{"formula": "ScAg2Si2", "sg": "I4/mmm", "case": "on the lattice of EuAg2Si2", "xc": "hybrid DFT (HSE06)", "remark": "without LO-TO splitting", "highest optical phonon frequency at Γ [cm^-1]": 473}
{"formula": "AlZn2Au3", "sg": "Cmmm, no. 65", "xc": "DFT-PBEsol", "remark": "without LO-TO splitting", "highest optical phonon frequency at Γ [cm^-1]": 256}